{"formula": "CuAl0.875In0.125Se2", "sg": "I-42d", "case": "substitutionally disordered alloy", "xc": "hybrid DFT (HSE06)", "calculated band gap with spin-orbit coupling [eV]": 1.97, "calculated gap bowing [eV]": 0.97}
{"formula": "CoPt", "sg": "Pmma", "case": "(100)-oriented surface, outermost layer CoPt, subsurface CoPt", "xc": "DFT (r2SCAN)", "surface energy [J/m²]": 1.86}
{"formula": "Sr5Cd2Sb5F", "sg": "Cmcm", "case": "(001) surface, ending in half a plane of Sr over Cd and, on the other side, ending in half a plane of Sr over Sb", "xc": "r2SCAN+rVV10", "mean surface energy [J/m²]": 0.86, "mean tensile surface stress averaged over directions [N/m]": 0.3}
{"formula": "As2BaO8Zn2", "sg": "P2_1/c", "case": "F replacing O (F_O), 4e site (0.44, 0.64, 0.62)", "xc": "r2SCAN with HSE06 band edges", "zero phonon line (hole capture at charge -1) [eV]": 2.93, "relaxation energy (hole capture at charge -1) [eV]": 1.33, "mean phonon energy (hole capture at charge -1) [meV]": 41, "lower bound on the Huang Rhys factor (hole capture at charge -1)": 32.3, "classical barrier to nonradiative capture (hole capture at charge -1) [eV]": 0.49, "emission peak if radiative (hole capture at charge -1) [eV]": 1.61}